Simulation summary

When CsS3U [P6_3/mmc] is calculated with r2SCAN+rVV10, the net magnetic moment is 0.00 μB per atom.

When AsCeRh [I4_1md] is calculated with r²SCAN, the net magnetic moment is 0.02 μB per atom.

We ran r²SCAN on ClK2LaS4 [I-42d] and found that its net magnetic moment is 0.00 μB per atom.

We ran r2SCAN+U on lithium vanadium pyrophosphate [P2_1] and found that its net magnetic moment is 0.18 μB per atom.